According to r2SCAN+rVV10, rhombohedral Tl2InTaS2 (space group R3m) has a net spin moment of 0.0 μ_B/atom.
According to DFT (r2SCAN), a (110)-oriented orthorhombic Sr2CaTi3Pd6Sb6 surface (space group Fdd2) has a surface energy σ of 0.9 J m-2.